Calculated properties

compound; theory; remark; rate per path of hopping along the step's foot (25 °C) [s⁻¹]; rate per path of hopping along the step's foot (100 °C) [s⁻¹]; rate per path of hopping along the step's foot (250 °C) [s⁻¹]; rate per path of hopping along the step's foot (400 °C) [s⁻¹]
single Rh adatom at an Ge-substituted A-type step of Rh(111), with every second edge atom replaced by Ge; transition-state theory on r2SCAN+rVV10 with PBEsol's prefactor; "this method missed its lab check on barriers; the adatom is metastable, as it's lower once it enters or rearranges the surface; the slab's magnetism may be an artefact; the added element's arrangement is assumed"; 3.5; 910; 530000; 1.8e+07
Cu/Cu(100), single adatom at a close-packed step with alternating Cu and Co edge atoms; transition-state theory on r2SCAN+rVV10 with PBEsol's prefactor; "this method missed its lab check on barriers; the added element's arrangement is assumed"; 3.2e+06; 5.3e+07; 1.3e+09; 7.7e+09